Simulation summary

SG4 gives Te₂Zr (#166) a density of states within about 0.2 eV of the Fermi level of 0.304 states/eV per atom and a mean Fermi velocity of 4.689 10⁵ m/s.
DFT-LDA gives ScTa₅ (#189) a density of states within about 0.2 eV of the Fermi level of 1.256 states/eV per atom.
WC predicts that Ti5Te (Cmmm) (at 12 GPa) has a density of states within about 0.2 eV of the Fermi level of 1.329 states/eV per atom.
HSE06 hybrid DFT predicts that Al₃Cu₃MoNb (#99) has a density of states within about 0.2 eV of the Fermi level of 0.455 states/eV per atom.
DFT (PBEsol) predicts that IrMo₆Pt (#200) has a density of states within about 0.2 eV of the Fermi level of 1.205 states/eV per atom, a shear modulus (Hill average) of 99.95 GPa, a Young's modulus (Hill average) of 269.7 GPa, an elastic constant C11 of 532.9 GPa, an elastic constant C12 of 179.7 GPa and an elastic constant C44 of 66.96 GPa.
r2SCAN meta-GGA predicts that CsCl-type CoSi (Pm-3m) (-2.25% biaxial strain in the (001) plane, other dimensions held) has a density of states within about 0.2 eV of the Fermi level of 0.504 states/eV per atom, a mean Fermi velocity of 2.642 10⁵ m/s, a spin polarisation near the Fermi level of -65.23 %, a largest spin moment on one atom of 0.889 μB, an energy relative to the unstrained cell of 17.63 meV/atom and a mean in-plane stress, positive in tension of -11.52 GPa.
HSE12s gives Pd3Hg (I4/mmm) a density of states within about 0.2 eV of the Fermi level of 0.328 states/eV per atom and a mean Fermi velocity of 4.819 10⁵ m/s.
HISS gives Ni₂Te (#194) a density of states within about 0.2 eV of the Fermi level of 0.542 states/eV per atom.